Computed values

Within DFT (r2SCAN), an O atom (bonded to 2 In and 2 Ga; 2.57 Å from the defect) at an O vacancy holding one H (charge +1; as H on metal; the missing O was bonded to 2 Ga and 1 Zn; nearest metals Ga at 1.9 Å, Zn at 1.9 Å, Ga at 2.4 Å, Ga at 2.4 Å and Ga at 3.4 Å) in amorphous In-Ga-Zn oxide (In:Ga:Zn = 2:1:1) (remark: not checked against measurements; a learned potential made the glass; without the cell's charged background, about 0.2 eV higher per unit of positive charge; with the core hole its sign may differ) is found to have an initial-state O 1s binding-energy shift (relative to its element's mean in the defect-free film) of 0.56 eV and an initial-state O 1s binding-energy shift (relative to the same atom without the defect) of 0.30 eV.
An O atom (bonded to 2 In, 1 Ga and 1 Zn; 2.50 Å from the defect) at an O vacancy holding two H (charge +2; as one H on metal and a hydroxyl; the missing O was bonded to 4 In; nearest metals In at 2.3 Å, In at 2.3 Å, In at 2.3 Å, In at 2.6 Å and Ga at 3.6 Å) in low-density amorphous InGaZnO4 (5.53 g/cm³) was studied in DFT (r2SCAN) (remark: such values missed their lab check; a learned potential made the glass), where its quadrupole coupling C_Q of ¹⁷O equals 3.10 MHz and its field-gradient asymmetry η equals 0.10.
a (111) superlattice of rock-salt MgO and BeO (4 and 2 cation planes in turn, stress-free) was studied in DFT (LDA) (remark: not checked against measurements; the rock-salt cell is partly reconstructed), where its energy relative to 0.667 rock-salt MgO + 0.333 wurtzite BeO equals 242.4 meV per formula unit.
Within optB88-vdW//r²SCAN+rVV10, the reaction HfCl4 → HfCl3* + Cl* (opening one of the surface's Si-O bonds) on SiO2 (amorphous, Si-CH3 surface density 4.1/nm²) (A = 1.45 nm² per cell) (remark: r2SCAN+rVV10 missed its lab check on barriers; an unconfirmed saddle; may include the release of crowding strain; one patch of a glass that a learned potential made; the slab may have a lower form) is found to have an activation barrier (from the adsorbed state) of 1.84 eV and a transition-state energy (relative to the separated reactants) of 0.85 eV.
gaseous IrCl4 was studied in ωB97M-V//PBE0-D3(BJ) (remark: a ground state's spin is unsure), where its ground-state spin multiplicity equals 4.
An O atom (bonded to 1 In and 2 Ga at 1.86 to 2.16 Å) in amorphous In-Ga mixed oxide with a molar In-to-Ga ratio of 1:5 (quenched, defect-free, sample ID 2) was studied in r²SCAN with semicore states (remark: such values missed their lab check; a learned potential made the glass), where its quadrupole coupling C_Q of ¹⁷O equals 5.68 MHz.
Within transition-state theory on rev-vdW-DF2//r²SCAN+rVV10, the reaction BuPO3H2 → O2P(OH)Bu* + H* (by O-H scission; BuPO3H2 = butylphosphonic acid) on disordered RuO2 layer on Ru(0001), with 3.8 OH per nm² (a model of ruthenium's native oxide) (1.57 nm² cell, gas at 10 Pa) (remark: this method missed its lab check on sticking probabilities; a lower path may exist; a lower, reacted state exists; a structure isn't fully relaxed; its electronic state is in doubt; one patch of a glass that a learned potential made) is found to have a log10 of the rate constant of the reaction from the adsorbed state in s⁻¹ (250 °C) of 11.2.
Within B2GP-PLYP-D3(BJ)//ωB97X-D3(BJ), gaseous Ti(OtBu)2 (name: bis(tert-butoxo)titanium) (remark: the singlet is spin-contaminated, so the true gap is probably about twice this) is found to have an electronic energy of the singlet relative to the triplet of 0.38 eV.
Within transition-state theory on PBE0-D3(BJ), the gas-phase reaction HfCp2Me2 + HF → HfCpMe2F + CpH (remark: not checked against measurements; the barrier from the reactants' complex may be much higher) is found to have a log10 of the rate per molecule in s⁻¹ under 100 Pa of the co-reactant (200 °C) of -3.3, a log10 of the rate per molecule in s⁻¹ under 100 Pa of the co-reactant (300 °C) of -2.2 and a log10 of the rate per molecule in s⁻¹ under 100 Pa of the co-reactant (400 °C) of -1.4.
A Zn atom (neighbours O at 1.93, 1.94 and 2.04 Å; H at 1.59 Å; nearest metal Zn at 2.64 Å; 1.59 Å from the defect) at an O vacancy holding two H (charge 0; as two H on metals; the missing O was bonded to 2 In and 2 Zn; nearest metals Zn at 1.9 Å, Zn at 2.3 Å, In at 2.4 Å, In at 2.6 Å and Zn at 2.7 Å) in amorphous In-Zn mixed oxide with a molar In-to-Zn ratio of 1:3 was studied in DFT (r2SCAN) (remark: not checked against measurements; a learned potential made the glass; includes a lasting rearrangement of the glass; with the core hole its sign may differ), where its initial-state Zn 1s binding-energy shift (relative to its element's mean in the defect-free film) equals 0.62 eV and its initial-state Zn 1s binding-energy shift (relative to the same atom without the defect) equals 0.60 eV.
Within vdW-DF2, the H2S/IrO2(110) adsorption system with a bare substrate (intact molecule, surface coverage 0.83 nm^-2) (remark: the thin slab distorts; at best metastable, as a reacted form is lower in r2SCAN+rVV10) is found to have a shortest bond from adsorbate S to surface Ir of 2.41 Å.
the gas-phase reaction HfF4(C2H4) → HfF4 + C2H4 was studied in a collision-limit estimate on ωB97M-V//PBE0-D3(BJ) (remark: not checked against measurements), where its log10 of an upper bound on the high-pressure rate constant in s⁻¹ (200 °C) equals 12.6.